Calculated properties

polycrystalline θ-CuAl2 interconnect line with a 1 nm nonconducting liner, trench twice as deep as wide, 295 K, diffuse walls, grain length a third of the conductor's width | r2SCAN + a Boltzmann-Landauer line model (remark: not checked against measurements; some of the line model's inputs missed their lab checks; the grain boundaries' resistance may not be converged) | interconnect line resistance per unit length, trench width 12 nm 1660 Ω/μm
non-crystalline In-Zn oxide of metal composition In:Zn = 5:1, In atom (neighbours O at 2.10, 2.12, 2.22, 2.23, 2.31 and 2.46 Å; nearest metal Zn at 3.14 Å; 4.61 Å from the defect) at interstitial H (charge 0; as H on metal; nearest metals Zn at 1.9 Å, Zn at 2.8 Å, Zn at 3.0 Å, In at 3.0 Å and In at 3.1 Å) | HSE06 on r2SCAN geometries (remark: a learned potential made the glass; this form is never the stable one in HSE06) | s-like net spin within the atom's PAW radius 0.001 electrons | spin-up minus spin-down p occupancy of the atom's PAW sphere 0.003 electrons | d-orbital spin population in the atom's PAW sphere 0.002 electrons